{"formula": "InGaZnO4 quenched into the amorphous state at 270 K ps⁻¹", "case": "Zn atom (bonded to 5 O; 2.40 Å from the defect) at interstitial H (charge -1; as a hydroxyl; nearest metals Zn at 2.4 Å, Ga at 2.4 Å, Ga at 2.8 Å, Ga at 3.4 Å and Ga at 3.6 Å)", "xc": "HSE06 on r2SCAN geometries", "remark": "such values missed their lab check; a learned potential made the glass; metals trap two of the electrons, and in HSE06 such forms are almost never as stable as charge +1; includes a lasting rearrangement of the glass", "C_Q(⁶⁷Zn) [MHz]": 7.8}